First-principles data

Compound, System, Theory, Remark, Result
amorphous SiO2 with 4.1 F per nm², "O atom (bonded to O and Si of the surface) of adsorbed atomic O, coverage 0.69 per nm²", r²SCAN on r²SCAN+rVV10 geometries, "one small patch, and a learned potential made the glass; the surface is metastable, as it has a lower form; a bond of the surface opens; less sure, as electrons probably drifted into a level that the hole pulls down", q_Bader(O) with the core hole (hole charge included) -0.44 e; adsorbate's uptake of Bader electrons in response to core ionisation (overstates the charge transfer) 0.63
hexagonal La2O3, "Si-Si pair (Si_La–Si_La), charge 0, atom: O with 1 Si at 1.64 Å and 3 La at 2.51 to 3.27 Å, 1.6 Å from the defect", r2SCAN meta-GGA, -, ground-state partial charge on oxygen from Bader analysis -1.54 e; change in O Bader charge relative to the perfect crystal -0.18 e
amorphous InGaZnO4 surface with OH at an areal density of 6.9 nm⁻², "surface O atom (bonded to Ga, and to Hf of the adsorbate; 0.3 Å below the adsorbate-free surface's top heavy atom) beside the adsorbed product of the step O-H* + O-Hf(NEtMe)3* → (O)2Hf(NEtMe)2* + HNEtMe (earlier: Hf(NEtMe)4 binds at O-H and loses NEtMe as HNEtMe), coverage 0.86 per nm²", r²SCAN on r²SCAN+rVV10 geometries, "one small patch, and a learned potential made the glass; the surface is metastable, as it has a lower form; the product may have lower forms", Bader effective charge of oxygen in the ground state -1.20 e; q_Bader(O) with the core hole (hole charge included) -0.73 e
monoclinic ZrO2, "Ca-Nb pair (Ca_Zr–Nb_Zr), charge -1, atom: O with 1 Nb at 1.85 Å, 1 Zr at 2.19 Å and 1 Ca at 2.28 Å, 1.9 Å from the defect", r2SCAN meta-GGA, -, ground-state partial charge on oxygen from Bader analysis -1.17 e; change in O Bader charge relative to the perfect crystal 0.13 e
clean Ru(0001), "O atom (bonded to H and C, and to Ru of the surface) of intact adsorbed tBuOH, coverage 0.99 per nm²", r²SCAN on r²SCAN+rVV10 geometries, -, Bader effective charge of oxygen in the ground state -1.18 e; q_Bader(O) with the core hole (hole charge included) -0.84 e; adsorbate's uptake of Bader electrons in response to core ionisation (overstates the charge transfer) 0.45
m-HfO2, "Y-vacancy pair (Y_Hf–Va_O), charge +1, on the O site with 3 Hf at 2.04 to 2.14 Å", r2SCAN meta-GGA, -, net atomic charge from Bader analysis for one O atom 4.5 Å from the center of the defect -1.33 e; net atomic charge from Bader analysis for one O atom 4.7 Å from the center of the defect -1.36 e; net atomic charge from Bader analysis for one O atom 5.1 Å from the center of the defect -1.33 e; net atomic charge from Bader analysis for one Hf atom 5.2 Å from the center of the defect 2.65 e
O-enriched TiN(001)/monoclinic ZrO2(010)/TiN(001) heterostructure (O excess of 5.5 nm⁻²), O atom (bonded to 2 Zr at 1.98 to 2.39 Å and 1 Ti at 1.99 Å; 2.7 Å from the defect's centre; 2.1 Å into the monoclinic ZrO2(010) from the electrode's outer plane) at Cl on N's site (in the electrode's outer plane) in a stack, r2SCAN meta-GGA, one small model of the interface, "Bader atomic charge QB(O) in the electronic ground state -1.23 e; on-site electron population difference, core-hole state minus ground state, in bands within ~1 eV of EF 0.00"
clean Cu(111), "O atom (bonded to C, and to 3 Cu of the surface) of intact adsorbed OCH3, coverage 1.14 per nm²", r²SCAN on r²SCAN+rVV10 geometries, -, Bader effective charge of oxygen in the ground state -1.14 e; q_Bader(O) with the core hole (hole charge included) -0.74 e; adsorbate's uptake of Bader electrons in response to core ionisation (overstates the charge transfer) 0.47